First-principles data

- WF6 on unpassivated, bare Ti(0001), coverage 0.84 per nm², reacted: split into WF2 (on Ti) and 4 × F (on Ti), 4 W-F bonds opened: rev-vdW-DF2 (remark: the same calculation in r2SCAN+rVV10 missed its lab check; the program warned about an electronic state; other products may be lower) E_ads for reactive adsorption from the gas phase (negative if exothermic) -10.42 eV
- Sn(iPr)(NMe2)3 adsorbed on α-cristobalite SiO2(101) with 4.9 single silanols per nm², coverage 0.61 per nm², reacted: SnC9H27N3 (with H2 from the surface, on O): HSE06-D3//r2SCAN+rVV10 (remark: the same calculation in r2SCAN+rVV10 missed its lab check; other products may be lower) E_ads for reactive adsorption from the gas phase (negative if exothermic) -1.88 eV
- adsorbed Cl2 on a bare monoclinic HfO2 (-111) surface, coverage 0.76 per nm², reacted: split into Cl (on O) and Cl (on Hf), 1 Cl-Cl bond opened: HSE06-D3//r2SCAN+rVV10 (remark: not checked against measurements; other products may be lower) E_ads for reactive adsorption from the gas phase (negative if exothermic) -1.52 eV
- MeOH adsorbed on bare θ-TaN(0001), ending in Ta, coverage 1.12 per nm², reacted: split into CH3O (on Ta) and H (on Ta), 1 O-H bond opened: RPBE (remark: the same calculation in r2SCAN+rVV10 missed its lab check; the surface is metastable, as it has a lower form; other products may be lower) E_ads for reactive adsorption from the gas phase (negative if exothermic) -2.63 eV
- NH on 1 ML fcc-site H preadsorbed on Ru(0001), coverage 0.99 per nm², reacted: NH2 (with H from the surface, on Ru): rev-vdW-DF2 (remark: not checked against measurements; other products may be lower) E_ads for reactive adsorption from the gas phase (negative if exothermic) -4.41 eV
- CO2 adsorption on Si(100)-2×1 with a single H on each atom of every dimer, coverage 0.85 per nm², reacted: 1 of its O on 1 Si, its C on 1 Si, inserted into a surface bond, and in the surface 1 Si-Si bond opened: r2SCAN+rVV10 (remark: not checked against measurements; other products may be lower) E_ads for reactive adsorption from the gas phase (negative if exothermic) -0.34 eV
- AlMe2Cl adsorbed on bare bixbyite In2O3(111), coverage 0.56 per nm², reacted: split into AlCH3Cl (on O) and CH3 (on O), 1 Al-C bond opened: rev-vdW-DF2//r2SCAN+rVV10 (remark: not checked against measurements; electrons probably enter the slab's conduction band, so it's sensitive to the cell and method; counts from the monomer, though the vapour can be largely dimers; other products may be lower) E_ads for reactive adsorption from the gas phase (negative if exothermic) -3.11 eV
- Sn(NMe2)4 adsorbed on bare InP(110), coverage 0.68 per nm², reacted: split into SnC6H18N3 (on In) and C2H6N (on P), 1 Sn-N bond opened: ωB97M-V//r2SCAN+rVV10 (remark: the same calculation in r2SCAN+rVV10 missed its lab check; other products may be lower) E_ads for reactive adsorption from the gas phase (negative if exothermic) -2.61 eV
- atomic O adsorbed on GaAs(100)-(2×2), ending in As dimers with one H each, coverage 0.78 per nm², reacted: OH (with H from the surface, on As): RPBE-D3//r2SCAN+rVV10 (remark: not checked against measurements; other products may be lower) E_ads for reactive adsorption from the gas phase (negative if exothermic) -4.88 eV
- SF6 adsorbed on TiN(111) with a full monolayer of O at the next N lattice sites and 1/3 ML H bonded to the O, coverage 1.08 per nm², reacted: split into SF4 (unbound) and 2 × F (on Ti), 2 S-F bonds opened: rev-vdW-DF2 (remark: not checked against measurements; an idealized termination; other products may be lower) E_ads for reactive adsorption from the gas phase (negative if exothermic) -4.01 eV
- XeF2 adsorbed on hydroxylated hexagonal La2O3(0001), with 10.0 OH per nm², coverage 0.83 per nm², reacted: split into Xe (unbound) and 2 × F (on La), 2 Xe-F bonds opened: HSE06-D3//r2SCAN+rVV10 (remark: not checked against measurements; one of several forms of this termination; the surface is metastable, as it has a lower form; other products may be lower) E_ads for reactive adsorption from the gas phase (negative if exothermic) -4.74 eV
- Hf(NEtMe)4 adsorbed on amorphous Al2O3 with 7.2 OH per nm², coverage 0.45 per nm², reacted: HfC12H33N4 (with H from the surface, on O): ωB97M-V//r2SCAN+rVV10 (remark: not checked against measurements; one small patch, and a learned potential made the glass; the surface is metastable, as it has a lower form; other products may be lower) E_ads for reactive adsorption from the gas phase (negative if exothermic) -2.69 eV
- GeH4 adsorbed on bare Mo(110), coverage 0.89 per nm², reacted: split into GeH (on Mo) and 3 × H (on Mo), 3 Ge-H bonds opened: rev-vdW-DF2 (remark: the same calculation in r2SCAN+rVV10 missed its lab check) E_ads for reactive adsorption from the gas phase (negative if exothermic) -4.11 eV
- HCHO on hydroxylated anatase TiO2(001) with 4.7 terminal OH per nm², coverage 0.78 per nm², reacted: CH3O2 (with OH from the surface, on Ti): HSE06-D3//r2SCAN+rVV10 (remark: not checked against measurements; the real surface's reconstruction is left out; other products may be lower) E_ads for reactive adsorption from the gas phase (negative if exothermic) -1.14 eV
- AlMe2(OiPr) adsorbed on bare CoSi2(111), ending in a Si-Co-Si trilayer, coverage 0.91 per nm², reacted: split into AlC4H10O (on Co and Si) and CH3 (on Si), 1 Al-C bond opened: rev-vdW-DF2 (remark: not checked against measurements; counts from the monomer, though the vapour can be largely dimers; other products may be lower) E_ads for reactive adsorption from the gas phase (negative if exothermic) -2.77 eV
- SiH2Cl2 adsorbed on bare Ir(111), coverage 0.98 per nm², reacted: split into SiCl2 (on Ir) and 2 × H (on Ir), 2 Si-H bonds opened: rev-vdW-DF2 (remark: the same calculation in r2SCAN+rVV10 missed its lab check) E_ads for reactive adsorption from the gas phase (negative if exothermic) -2.76 eV
- GaMe3 adsorbed on Si0.5Ge0.5(100)-(2×1), with one H on each dimer atom, coverage 0.82 per nm², reacted: split into GaC2H6 (on Ge) and CH3 (on Si), 1 Ga-C bond opened: HSE06-D3//r2SCAN+rVV10 (remark: not checked against measurements; one random arrangement of the alloy; other products may be lower) E_ads for reactive adsorption from the gas phase (negative if exothermic) -0.95 eV
- SiCl4 adsorbed on fluorinated β-Ga2O3(010), with 2.9 terminal F and 8.7 bridging F per nm², coverage 0.73 per nm², reacted: split into SiCl3 (on F) and Cl (on Ga), 1 Si-Cl bond opened: ωB97M-V//r2SCAN+rVV10 (remark: not checked against measurements; the surface is metastable, as it has a lower form; other products may be lower) E_ads for reactive adsorption from the gas phase (negative if exothermic) -1.47 eV
- WCl6 adsorbed on hydroxylated monoclinic ZrO2(-111), with 4.5 bridging OH per nm², coverage 0.75 per nm², reacted: split into WCl5 (on O and Zr) and Cl (on Zr), 1 W-Cl bond opened: RPBE-D3//r2SCAN+rVV10 (remark: not checked against measurements; other products may be lower) E_ads for reactive adsorption from the gas phase (negative if exothermic) -3.14 eV
- SiCl4 adsorbed on bare Cu(110), coverage 0.93 per nm², reacted: split into SiCl3 (on Cu) and Cl (on Cu), 1 Si-Cl bond opened: rev-vdW-DF2 (remark: the same calculation in r2SCAN+rVV10 missed its lab check; other products may be lower) E_ads for reactive adsorption from the gas phase (negative if exothermic) -1.83 eV
- SiH4 adsorbed on bare Nb(110), coverage 0.81 per nm², reacted: split into SiH (on Nb) and 3 × H (on Nb), 3 Si-H bonds opened: rev-vdW-DF2 (remark: the same calculation in r2SCAN+rVV10 missed its lab check) E_ads for reactive adsorption from the gas phase (negative if exothermic) -3.54 eV
- EtSH adsorbed on hydroxylated wurtzite ZnO(0001), with 5.6 bridging OH per nm², coverage 0.92 per nm², reacted: split into C2H5S (on Zn) and H (on O), 1 S-H bond opened: r2SCAN+rVV10 (remark: not checked against measurements; the slab has an unscreened polarization field; other products may be lower) E_ads for reactive adsorption from the gas phase (negative if exothermic) -1.95 eV
- AlMe3 adsorbed on bare Ni(111), coverage 1.20 per nm², reacted: split into AlCH3 (on Ni) and 2 × CH3 (on Ni), 2 Al-C bonds opened: rev-vdW-DF2 (remark: the same calculation in r2SCAN+rVV10 missed its lab check; counts from the monomer, though the vapour can be largely dimers; other products may be lower) E_ads for reactive adsorption from the gas phase (negative if exothermic) -2.24 eV
- HCl on unpassivated, bare Re(0001), coverage 0.95 per nm², reacted: split into Cl (on Re) and H (on Re), 1 Cl-H bond opened: r2SCAN+rVV10 (remark: this method missed its lab check; other products may be lower) E_ads for reactive adsorption from the gas phase (negative if exothermic) -2.67 eV
- AlMe3 adsorbed on bare RuO2(110), coverage 0.85 per nm², reacted: split into AlCH3 (on O and Ru) and C2H6 (unbound), 2 Al-C bonds opened and 1 C-C bond formed: r2SCAN+rVV10 (remark: this method missed its lab check; the slab's magnetism is unchecked; the slab's magnetism is probably much exaggerated; counts from the monomer, though the vapour can be largely dimers; other products may be lower) E_ads for reactive adsorption from the gas phase (negative if exothermic) -4.55 eV
- MoO2Cl2 adsorbed on fluorinated bixbyite Y2O3(111), with 3.1 bridging F per nm², coverage 0.52 per nm², reacted: split into MoO2Cl (on O and Y) and Cl (on Y), 1 Mo-Cl bond opened: RPBE-D3//r2SCAN+rVV10 (remark: not checked against measurements; other products may be lower) E_ads for reactive adsorption from the gas phase (negative if exothermic) -2.59 eV
- NF3 adsorbed on amorphous Si3N4 with 4.3 NH2 and 4.3 NH per nm², coverage 0.86 per nm², reacted: split into N2 (with N from the surface, unbound), 2 × F (on Si) and HF (with H from the surface, unbound), 3 F-N bonds opened: rev-vdW-DF2//r2SCAN+rVV10 (remark: not checked against measurements; one small patch, and a learned potential made the glass; the surface is metastable, as it has a lower form; other products may be lower) E_ads for reactive adsorption from the gas phase (negative if exothermic) -7.96 eV
- SiHCl3 on W(110) bearing a (2×1) half layer of O at threefold sites, coverage 0.88 per nm², reacted: split into SiHCl2 (on O) and Cl (on W), 1 Si-Cl bond opened: vdW-DF2 (remark: not checked against measurements; other products may be lower) E_ads for reactive adsorption from the gas phase (negative if exothermic) -1.09 eV
- AlMe3 adsorbed on Ge(100)-(2×1), with one SH and one H on each dimer, and every SH on the same side of the row, coverage 0.78 per nm², reacted: split into AlC2H7S (with SH from the surface, unbound) and CH3 (on Ge), 1 Al-C bond opened: RPBE-D3//r2SCAN+rVV10 (remark: not checked against measurements; counts from the monomer, though the vapour can be largely dimers; other products may be lower) E_ads for reactive adsorption from the gas phase (negative if exothermic) -0.86 eV
- SiMe3Cl adsorbed on bare α-MoO3(010), coverage 0.77 per nm², reacted: split into SiC2H6Cl (on O) and CH3O (with O from the surface, unbound), 1 Si-C bond opened: ωB97M-V//r2SCAN+rVV10 (remark: not checked against measurements; other products may be lower) E_ads for reactive adsorption from the gas phase (negative if exothermic) -0.74 eV